formula, space group, system, functional, remark, result
PdCuSn2, P-3m1, -, r²SCAN, -, shear modulus 35.4 GPa; Young's modulus 95.4 GPa
monoclinic Th2Mo2C3, "C2/m, monoclinic", -, r²SCAN, -, calculated band gap 0.00 eV
rhombohedral Ca2HfZrN4, "R-3m, rhombohedral", -, r²SCAN, -, static dielectric constant 71.0
rhombohedral Mg3(BO3)2, "R-3c, rhombohedral", -, r2SCAN+rVV10, -, electron effective mass 0.47 m_e
tetragonal SrCuBiTe, "P4/nmm, tetragonal", -, PBE, -, density 7.18 g/cm³; energy above competing phases 235 meV/atom; cohesive energy 3.16 eV/atom; states at Fermi level 0.19 per eV per atom
tetragonal YbB2C2, "P4/mbm, tetragonal", -, r²SCAN, -, density 7.16 g/cm³; energy above competing phases 6 meV/atom; cohesive energy 6.43 eV/atom; states at Fermi level 0.72 per eV per atom
trigonal Ca2YOF5, "P3m1, trigonal", -, HSE06, -, calculated least direct gap 7.58 eV
PbBiTe, P3m1, -, r2SCAN+rVV10, -, density 9.12 g/cm³; energy above competing phases 321 meV/atom; cohesive energy 2.72 eV/atom; states at Fermi level 0.64 per eV per atom
tI32-BaGe3, -, -, r²SCAN, -, volume 24.6 Å³/atom
orthorhombic ZnSiAs2, "Pna21, orthorhombic", -, r²SCAN, -, magnetic moment 0.00 μB/atom
orthorhombic AlVO4, "C2221, orthorhombic", -, r²SCAN, -, formation energy -2.82 eV/atom
BaNiH3, Pm-3m, -, r²SCAN, the magnetic order is undecided, magnetic moment 0.04 μB/atom
tetragonal BaMnZnP2, "I-4m2, tetragonal", -, r²SCAN, -, density 4.98 g/cm³; energy above competing phases 17 meV/atom; cohesive energy 3.63 eV/atom
hexagonal AcTe, "P63/mmc, hexagonal", -, r²SCAN, -, density 7.73 g/cm³; energy above competing phases 24 meV/atom; cohesive energy 4.63 eV/atom; states at Fermi level 0.39 per eV per atom
cubic Mg2NiSn, "Fm-3m, cubic", -, r2SCAN+rVV10, -, calculated band gap 0.00 eV
monoclinic RbK2F7, "C2/m, monoclinic", -, "r2SCAN, of the electrons alone", -, birefringence 0.655; refractive index 1.629
orthorhombic Cs2Bi2ZnS5, "Pnma, orthorhombic", -, "r2SCAN, of the electrons alone, at long wavelengths", -, birefringence 0.575; refractive index 2.487
triclinic Tl4WMoO8, "P1, triclinic", -, HSE06, -, calculated least direct gap 4.21 eV; calculated band gap with spin-orbit coupling 3.79 eV
trigonal Ge3Te2Se, "P3m1, trigonal", -, "r2SCAN, averaged at 300 K", -, mean hole mass 0.37 mₑ
monoclinic Be(OH)F, "C2, monoclinic", -, r²SCAN, -, volume 9.2 Å³/atom
rhombohedral Pd3Sn2Se2, "R-3m, rhombohedral", "wavelength: 633, thickness: 10", PBEsol, -, least plasma energy over polarisations 2.89 eV; reflectance at 633 nm 55 %; plasmonic quality −ε1/ε2 at 633 nm 0.00; lightness L* 77; redness a* 2; yellowness b* 1
CdZnSi2As4, P2221, -, HSE06, -, magnetic moment 0.00 μB/atom
hexagonal Zr2HgN, "P63/mmc, hexagonal", -, "PBEsol, at 300 K with vibrations", -, volume at 300 K with vibrations by PBEsol 17.00 Å³ per atom
monoclinic GaSbO3, "Pc, monoclinic", -, r²SCAN, -, electronic permittivity by r2SCAN 4.28